DFT results

compound; space group; system; functional; remark; result
SrMoS4; I4_1/amd; (001) biaxial strain, ε = +4.5%; PET-OMat-S+D3(BJ) (machine-learned potential); -; volume 30.1 Å³ per atom
urea phase I (CH4N2O); -; -; LDA; -; electron effective mass 0.79 electron masses
Ca2CrO4; I4/mmm; ferromagnetic; MS1; -; theoretical band gap 0.00 eV
fcc argon; -; -; r²SCAN+D3(BJ); doubtful; volume 37.1 Å³ per atom